DFT results

Q: What does PBE give for beta-Sn₃N₄ (remark: doubtful: it includes the strain energy of another functional's geometry)?
A: The energy relative to the P31c phase is -1.71 meV atom⁻¹.

Task: estimate the MACE-MPA-0 (machine-learned potential) result for TiMoCo6 [P-6m2].
Answer: single-crystal elastic constant C44 69.71 GPa, Poisson's ratio from the Hill-averaged bulk and shear moduli 0.301, longitudinal wave speed cL in a polycrystal 5.980 km s⁻¹, vt (polycrystal) 3.190 km s⁻¹ and Debye temperature derived from elastic moduli 468.0 K